When Sb/Cl/Si(100)-(2×1) (single Sb adatom, one Cl per dimer atom) is calculated with r2SCAN+rVV10, the shortest adatom–Cl bond length at the saddle point of the hop with the lowest activation energy is 3.79 Å, the height h at the TS of the most favorable hop, above the top atom of the clean surface is 3.26 Å, the Bader charge at the transition state of the lowest-barrier hop is 0.04 e and the magnitude of the adatom's Hirshfeld spin moment at the transition state of the lowest-barrier hop is 2.88 μB.